According to r2SCAN, a neutral Nb-site vacancy (site 3 of 3) in Nb3VN4 in No. 156 (32-atom cell, from the pure elements) has an E_f of 3.10 eV.
At the OFR2 level, WAl3 in No. 25 shows a mean density of states in a window of roughly ±0.4 eV centred on E_F of 0.336 states/eV per atom.
According to HSE06, a (001)-oriented film of CaPd2Sn (about 11 Å thick (on the ordered crystal's own axes), with Sr for the outermost Ca) has an electron work function of 2.39 eV.
According to r2SCAN+D3(BJ), Cl substituting for S (site 2 of 3) in Si2S3Se in Cm (1 in 24) has a total spin magnetic moment of the cell of 1 μB and a maximum atom-resolved spin moment of 0.151 μB.
At the HSE06 level, MoPt3Cu2 (101) in No. 123 (10.7 Å film) shows an electron work function of 5.05 eV.
According to PBEsol, Hg4SeS3 in No. 8 has a bulk modulus B_0 of 57 GPa.
According to r2SCAN, a Ge atom occupying a Mo lattice site in calcium molybdate (CaMoO4) in No. 15 (1 in 4) has a total spin magnetic moment of the cell of 2 μB and a maximum atom-resolved spin moment of 0.645 μB.
According to HISS, a Ni atom occupying a Cu lattice site in TiCu2Al in No. 225 (1 in 16) has a mean density of states in a window of roughly ±0.4 eV centred on E_F of 0.285 states/eV per atom.